Simulation summary

compound, symmetry, case, method, result
PtPdAgIn, Pmmm, -, DFT-r2SCAN, energy of formation -0.40 eV per atom
AgSnGaF6, "P3, No. 143", "(0001) biaxial strain, ε_∥ = +3%, ε_⊥ = 0", DFT-PBEsol, computed smallest direct gap 3.480 eV